Calculated properties

| Compound | Symmetry | System | Functional | Remark | Result |
|---|---|---|---|---|---|
| bixbyite diindium trioxide | - | In-site Au, 1 × 10²⁰ cm⁻³ neutral defects on S6 indium sites | HSE06 (partly with r2SCAN force constants) + T-matrix and Boltzmann transport | the same calculation in r2SCAN missed its lab check | mean phonon-defect scattering rate at 0.5 THz (mass perturbation only) 0.0077 ns⁻¹; mean phonon-defect scattering rate at 1 THz (mass perturbation only) 0.14 ns⁻¹; mean phonon-defect scattering rate at 1.5 THz (mass perturbation only) 0.91 ns⁻¹; mean phonon-defect scattering rate at 2 THz (mass perturbation only) 5.1 ns⁻¹; mean phonon-defect scattering rate at 3 THz (mass perturbation only) 37 ns⁻¹; mean phonon-defect scattering rate at 4 THz (mass perturbation only) 27 ns⁻¹ |
| O vacancy with added F near the interface of SiO2 on relaxed Si0.25Ge0.75(001) | - | 0.0 Å into the a-SiO2 from interface 1 | HSE06 | one site in one model; its depth differs with its charge; not checked against measurements | energy released on binding a free F atom, with the defect in charge state 0 both before and after 3.72 eV; energy released on binding a free F atom, with the defect in charge state -1 both before and after 6.62 eV; binding energy with respect to free atomic fluorine for a mid-gap Fermi level in Si0.25Ge0.75 (positive means favourable) 3.72 eV; energy gain on capture of a neutral F atom from vacuum (Fermi level at the Si0.25Ge0.75 conduction-band minimum, positive if exothermic) 4.14 eV |
| Ru(PF3) adsorbed on CO-precovered Ru(0001) with 5.9 CO per nm² | - | surface cell area 1.02 nm² | RPBE//rev-vdW-DF2 | the same calculation in rev-vdW-DF2 missed its lab check on clean surfaces; a bond is so stretched that an adsorbate may be little more than its pieces; a ligand is bound by another atom than usual | formation energy relative to Ru(s), HF(g), PH3(g) and H2(g) 0.25 eV; adsorption energy difference from the bare surface (positive if weaker) 1.11 eV |
| Mo(110)-(2×1)-O (θ = 1/2, 3-fold hollow sites) | - | Cl atom (in Cl4W; bonded to W, and to Mo of the surface) of reacted WCl5 (split into Cl4W (on Mo and O) and Cl (on Mo)), surface concentration Γ = 0.89 nm⁻² | PBEsol ΔSCF on r2SCAN+rVV10 geometries | not checked against measurements; other products may be lower | ΔBE(Cl 2p3/2) vs. Cl bonded to H in HCl(g) (adsorbate-free surface work function Φ added) -3.27 eV |
| antipolar orthorhombic (Pbca) HfO2 with Sr on 6.25% of the cation sites and compensating vacancies on 3.12% of the O sites, with the dopants filling adjacent cation planes in turn, normal to the polar phase's c axis | - | stress-free, Hf30Sr2O62 cell | r2SCAN+rVV10 | - | mean net Bader charge of Sr 1.59 e; mean net Bader charge of Hf 2.72 e; mean net Bader charge of O -1.37 e |
| gas-phase dissociation SiPhF3 → SiF3 + Ph | - | - | CCSD(T)//ωB97X-D3(BJ) | not checked against measurements | bond dissociation energy D_0 4.74 eV |
| hydroxylated hexagonal La2O3(0001) (10.0 OH/nm²) | - | Hf atom (in C7H12HfNO; bonded to O, N and 5 C, and to 3 O of the surface) of the adsorbed product of the step O-Hf(C5H5)(NMe2)2* + H2O → O-Hf(C5H5)(NMe2)(OH)* + HNMe2 (earlier: HfCp(NMe2)3 binds at O-H and loses NMe2 as HNMe2), surface concentration Γ = 0.83 nm⁻² | r2SCAN+rVV10 | one of several forms of this termination; the surface is metastable, as it has a lower form; the product may have lower forms | length of the Hf–O bond 2.12 Å; length of the Hf–N bond 2.22 Å; smallest bond length d(Hf–C) 2.61 Å; longest Hf-C bond distance 2.68 Å; shortest Hf–O bond length to the surface 2.01 Å; d_max(Hf–O) to the surface 2.29 Å |
| amorphous SiO2 with 4.1 OH per nm² | - | band of the umbrella of CH3 bonded to Si (2 modes per cell) at the reacting site after the step O-H* + SiMe3(NEt2) → O-SiMe2(NEt2)* + CH4, 1.5 nm² cell | r2SCAN+rVV10 | not checked against measurements; one small patch, and a learned potential made the glass; the product may have lower forms | infrared band strength per cell for out-of-plane polarisation 24 km/mol |
| reaction CHCHCHCCH* + O* → CHCCHCHC* + OH* on the Cu(111) surface | - | - | r2SCAN+rVV10//rev-vdW-DF2 | the same calculation in rev-vdW-DF2 missed its lab check | activation energy relative to the separately adsorbed reactants 1.08 eV |
| bond cleavage in MoO2Br2* forming MoO2Br* + Br* on Si-terminated tetragonal MoSi2(112) after preadsorption of 6.5 Br atoms nm⁻² | - | surface cell area 1.24 nm² | optB88-vdW//rev-vdW-DF2 | the same calculation in rev-vdW-DF2 missed its lab check on clean surfaces' barriers; the layer has a lower arrangement that the search missed; the surface itself rearranges; no saddle, and the path may rise further | highest energy on the proposed pathway, relative to the vapour-phase reactant -1.23 eV |
| the product complex of the gas-phase ligand exchange Hf(CH3)Cl3 + Al(CH3)3 → Hf(CH3)2Cl2 + Al(CH3)2Cl | - | singlet | PBE0-D3(BJ)//ωB97X-D3(BJ) | not checked against measurements | ΔH(298 K) relative to separated reactants -67.7 kJ mol⁻¹ |
| hydroxylated α-Al2O3(0001), with 15.3 bridging OH per nm² | - | reaction O-H* + Ti(OMe)4 → O-Ti(OMe)3* + MeOH (first ligand exchange), 1.37 nm² supercell | HSE06-D3(BJ)//r2SCAN+rVV10 | not checked against measurements | adsorption energy E_ads of the reactant (negative = exothermic) -1.44 eV; net energy change from isolated reactants to isolated products -0.92 eV; E(separated products) − E(separated reactants) at the best site found -1.29 eV; ΔE_rxn from separated reactants to products still adsorbed on the surface -1.69 eV; desorption energy of the gas-phase product 0.76 eV |
| MgO (magnesium monoxide) | #225 | O-site C, total spin moment of 3 μB in the +1 charge state and 2 μB in the 0 charge state | r²SCAN | the carrier changes its orbital on the way; from an extrapolated curve; such barriers missed their lab check, and real ones can be far lower | classical electron capture barrier at charge +1 from the configuration coordinate diagram 1.54 eV |
| hydroxylated monoclinic HfO2(-111), with 2.3 terminal OH and 2.3 bridging OH per nm² | - | O atom (bonded to C and Ti; one of 2 alike) of intact adsorbed Ti(OiPr)4, coverage 0.57 per nm² | PBEsol ΔSCF on r2SCAN+rVV10 geometries | not checked against measurements | O 1s binding energy shift referenced to the O bonded to C and Ti in gas-phase TTIP -0.29 eV |
| diffusion of the pair of substitutional Ag and a vacancy on Si sites along the (112)[1-10] symmetric tilt grain boundary in C11b WSi2 | - | - | GGA-PBEsol | not checked against measurements; may depend on the cell's width | migration energy barrier in the [1-10] direction 2.18 eV; excess migration barrier over bulk for the easiest direction 1.44 eV; migration barrier in the easiest direction minus the bulk's, plus the segregation energy -1.12 eV |
| Ga2O3 (amorphous) | - | one N2 molecule, at rest in the deepest energy well of a single cell, centered 2.56 Å from the closest atom of the undisturbed matrix, with a closest contact of 2.57 Å between N and O | r2SCAN+rVV10 | a learned potential made the glass | molecular Bader charge -0.06 e; separation of the bonded atoms in the molecule 1.113 Å; maximum atomic displacement of the glass 0.22 Å; strain energy of the glass network 0.09 eV |